Computed values

Crystal; Symmetry; Functional; Result
Cd5Te4S; No. 160; HSE06+D3; magnetic moment 0.00 Bohr magnetons per atom
Cu2ZnSiS4; No. 31; r²SCAN+rVV10; "modulus of rigidity 38 GPa; tensile modulus 100 GPa"
half-Heusler NbRuSb; F-43m; r2SCAN; "modulus of rigidity 73 GPa; tensile modulus 194 GPa"
Ag2ZnSnTe4; I-4; Boltzmann equation in r²SCAN; "proportion of κL due to wave-like phonon tunnelling at 300 K (Boltzmann equation, r2SCAN) 4.71 %; ratio of κL in the most conductive direction to that in the least conductive at 300 K (Boltzmann transport, r²SCAN) 1.02; κ_lat along the lowest-conductivity axis (T = 300 K, BTE, r²SCAN) 1.66 W m-1 K-1; mean relative phonon linewidth at 300 K (BTE, r2SCAN) 3.85 %; Tr(κL)/3 at 300 K from DFT (r2SCAN) and the Boltzmann transport equation 1.69 W m-1 K-1"